Formula; Case; Functional; Remark; Log10 of the equilibrium fractional coverage by the intact molecule, ignoring reactions (250 °C)
amorphous WO3 with 4.1 OH per nm² (a model of tungsten's native oxide); tetraisopropoxohafnium adsorbed, 1.46 nm² cell, gas at 10 Pa; transition-state theory on r2SCAN+rVV10; "not checked against measurements; one patch of a glass that a learned potential made"; 0.0